## (101) surface of α-cristobalite SiO2 with 4.9 Q³ silanols per nm², reaction O-H* + WCl6 → O-WCl5* + HCl (first ligand exchange), lateral cell size 1.63 nm²
transition-state theory on HSE06-D3(BJ)//r²SCAN+rVV10 with a ωB97M-V cluster correction results
remark: r2SCAN+rVV10 missed its lab check on barriers; a lower path may exist; this method's largest rise lies between other states
log10 of the pseudo-first-order rate constant (s⁻¹) for reaction of a free site with the gas at 1 Torr and 100 °C: -0.5
log10 of the pseudo-first-order rate constant (s⁻¹) for reaction of a free site with the gas at 1 Torr and 200 °C: -0.3
log10 of the pseudo-first-order rate constant (s⁻¹) for reaction of a free site with the gas at 1 Torr and 300 °C: -0.2
log10 of the pseudo-first-order rate constant (s⁻¹) for reaction of a free site with the gas at 1 Torr and 400 °C: -0.1
base-10 log of the elementary-step rate constant, in s⁻¹, from the adsorbed initial state at 100 °C: 3.4
base-10 log of the elementary-step rate constant, in s⁻¹, from the adsorbed initial state at 200 °C: 5.1